Calculated properties

formula & case & method & remark & segregation energy (segregated site minus most favorable site in bulk CuAl2) [eV] \\
\hline
interstitial O at the asymmetric 31° grain boundary (-5 -3 4)/(-3 2 1) in θ-CuAl2 & site ranked 12 of 88 from the most stable by a learned potential, 0.91 solute atoms per nm² & PBEsol & not checked against measurements & 0.19 \\